| Formula | Space group | Case | Functional | Result | lab value |
|---|---|---|---|---|---|
| Sn | Pm-3n | - | r2SCAN | volumetric mass density 7.079 g cm⁻³; average nearest-neighbor distance 3.121 Å; a-axis length 6.062 Å; first-shell ⟨d⟩ at the Sn site 3.493 Å | Sn (phase not stated): density 7.3 g/cm³ (293 K, higher of two allotrope values) |
| LaIrCu | Imma | - | r2SCAN | volumetric mass density 11.91 g cm⁻³; average nearest-neighbor distance 2.752 Å; a-axis length 5.018 Å; b-axis length 5.680 Å; c-axis length 7.723 Å; Cu-site bond length averaged over the 6 nearest neighbours 2.640 Å | - |
| Ag<sub>7</sub>TaO<sub>6</sub> | R3 | - | r2SCAN | volumetric mass density 7.748 g cm⁻³; average nearest-neighbor distance 2.070 Å; a-axis length 6.626 Å; c-axis length 17.45 Å; first-shell ⟨d⟩ at the Ag site 2.454 Å | - |
| Zn<sub>3</sub>SeC<sub>3</sub> | P-6m2 | - | r2SCAN | volumetric mass density 5.661 g cm⁻³; average nearest-neighbor distance 1.928 Å; a-axis length 3.567 Å; c-axis length 8.280 Å; first-shell ⟨d⟩ at the Zn site 2.405 Å | - |
| Sc<sub>2</sub>GeTe | R3m | - | r2SCAN | volumetric mass density 5.097 g cm⁻³; average nearest-neighbor distance 2.794 Å; a-axis length 4.005 Å; c-axis length 20.41 Å; shortest Sc nearest-neighbor distance 2.705 Å | - |
| YAl<sub>3</sub>Si<sub>2</sub>O<sub>10</sub> | Pnn2 | - | r2SCAN | volumetric mass density 3.323 g cm⁻³; average nearest-neighbor distance 1.721 Å; a-axis length 8.020 Å; b-axis length 8.079 Å; c-axis length 5.954 Å; Y-site bond length averaged over the 6 nearest neighbours 2.185 Å | - |
| Pb<sub>3</sub>GeO<sub>4</sub> | I4mm | - | HSE06 | volumetric mass density 7.913 g cm⁻³; average nearest-neighbor distance 2.147 Å; a-axis length 5.451 Å; c-axis length 10.71 Å; Ge-site bond length averaged over the 4 nearest neighbours 2.045 Å | - |
| AuMg<sub>3</sub>Zn<sub>2</sub> | Amm2 | - | r2SCAN | volumetric mass density 6.445 g cm⁻³; average nearest-neighbor distance 2.790 Å; a-axis length 4.680 Å; b-axis length 8.677 Å; c-axis length 5.084 Å; Au-site bond length averaged over the 12 nearest neighbours 2.876 Å | - |
| Ag<sub>4</sub>SnBi | P4/mmm | - | r2SCAN | volumetric mass density 10.04 g cm⁻³; average nearest-neighbor distance 2.940 Å; a-axis length 3.703 Å; c-axis length 9.159 Å; Bi-site bond length averaged over the 10 nearest neighbours 3.117 Å | - |
| LaMg<sub>6</sub>Al<sub>2</sub> | P4/mmm | - | r2SCAN | volumetric mass density 2.665 g cm⁻³; average nearest-neighbor distance 2.894 Å; a-axis length 4.561 Å; c-axis length 10.14 Å; La-site bond length averaged over the 16 nearest neighbours 3.576 Å | - |
| ZrAgCd<sub>2</sub> | P4/mmm | - | r2SCAN | volumetric mass density 8.613 g cm⁻³; average nearest-neighbor distance 3.040 Å; a-axis length 4.300 Å; c-axis length 4.421 Å; Cd-site bond length averaged over the 12 nearest neighbours 3.069 Å | - |
| BaCa2Al | P4/mmm | - | r2SCAN | volumetric mass density 2.643 g cm⁻³; average nearest-neighbor distance 3.400 Å; a-axis length 3.830 Å; c-axis length 10.47 Å; Al-site bond length averaged over the 8 nearest neighbours 3.256 Å | - |
| Zr<sub>2</sub>WGe<sub>2</sub>Si<sub>4</sub> | C222 | - | r2SCAN | volumetric mass density 7.247 g cm⁻³; average nearest-neighbor distance 2.640 Å; a-axis length 4.898 Å; b-axis length 8.662 Å; c-axis length 6.739 Å; Zr-site bond length averaged over the 14 nearest neighbours 2.949 Å | - |
| Nb<sub>2</sub>MnRu | Fm-3m | - | r2SCAN | volumetric mass density 9.443 g cm⁻³; average nearest-neighbor distance 2.693 Å; a-axis length 6.218 Å; Nb-site bond length averaged over the 8 nearest neighbours 2.693 Å | - |
| La4TeSe3At4 | Cm | - | r²SCAN+D3(BJ) | volumetric mass density 6.072 g cm⁻³; average nearest-neighbor distance 3.134 Å; a-axis length 22.79 Å; b-axis length 4.938 Å; c-axis length 8.623 Å; β (conventional cell) 97.17 ° | - |
| CdZn<sub>4</sub>SeTe<sub>4</sub> | R3m | - | r2SCAN | volumetric mass density 5.588 g cm⁻³; average nearest-neighbor distance 2.611 Å; a-axis length 4.317 Å; c-axis length 53.20 Å; Cd-site bond length averaged over the 4 nearest neighbours 2.777 Å | - |
| dhcp Pd | P63/mmc | - | r2SCAN | volumetric mass density 11.82 g cm⁻³; average nearest-neighbor distance 2.757 Å; a-axis length 2.757 Å; c-axis length 9.088 Å; Pd-site bond length averaged over the 12 nearest neighbours 2.765 Å | Pd (cubic, Fm-3m): density 12.02 g/cm³ (293 K) |
| RbIrS2 | R-3m | - | r2SCAN | volumetric mass density 5.694 g cm⁻³; average nearest-neighbor distance 2.581 Å; a-axis length 3.696 Å; c-axis length 25.27 Å; first-shell ⟨d⟩ at the Rb site 3.087 Å | - |
| CuSc<sub>3</sub>As<sub>2</sub>Te<sub>2</sub> | P-4m2 | - | HSE06 | volumetric mass density 4.247 g cm⁻³; average nearest-neighbor distance 2.638 Å; a-axis length 4.401 Å; c-axis length 12.18 Å; Sc-site bond length averaged over the 4 nearest neighbours 2.694 Å | - |
| ZrAs | P6<sub>3</sub>/mmc | initialized in the NiAs-type phase | PBEsol | volumetric mass density 6.807 g cm⁻³; average nearest-neighbor distance 2.730 Å; a-axis length 3.758 Å; c-axis length 6.628 Å; shortest Zr nearest-neighbor distance 2.730 Å | - |
| CuAlTe<sub>2</sub> | R-3m | - | PBEsol | volumetric mass density 6.620 g cm⁻³; average nearest-neighbor distance 2.774 Å; a-axis length 3.952 Å; c-axis length 19.23 Å; Cu-site bond length averaged over the 6 nearest neighbours 2.759 Å | CuAlTe2 (chalcopyrite, I-42d): density 5.5 g/cm³ |
| Mo<sub>2</sub>Ru<sub>3</sub>Cu<sub>2</sub>Rh | Amm2 | - | r2SCAN | volumetric mass density 11.09 g cm⁻³; average nearest-neighbor distance 2.617 Å; a-axis length 4.275 Å; b-axis length 5.443 Å; c-axis length 9.330 Å; Cu-site bond length averaged over the 12 nearest neighbours 2.670 Å | - |
| InBSb<sub>2</sub> | C222 | - | r2SCAN | volumetric mass density 6.759 g cm⁻³; average nearest-neighbor distance 2.586 Å; a-axis length 3.315 Å; b-axis length 6.639 Å; c-axis length 8.240 Å; B-site bond length averaged over the 6 nearest neighbours 2.687 Å | - |
| SnC | R3m | - | r2SCAN | volumetric mass density 6.753 g cm⁻³; average nearest-neighbor distance 2.185 Å; a-axis length 3.568 Å; c-axis length 61.23 Å; Sn-site bond length averaged over the 4 nearest neighbours 2.186 Å | - |